DFT results

a-HfO2 (6.7 OH/nm²), C atom (bonded to 3 H and Al; C-Al 1.96 Å) of intact adsorbed AlMe3, coverage 0.84 per nm²
functional: r2SCAN on r2SCAN+rVV10 geometries
remark: one small patch, and a learned potential made the glass; a bond of the surface opens
ground-state Bader charge of C: -0.70 e
Bader atomic charge q(C) in the core-hole final state, hole charge counted: -1.34 e
number of electrons gained by the adsorbate on core-hole formation from Bader analysis, which overestimates the charge transfer: 0.08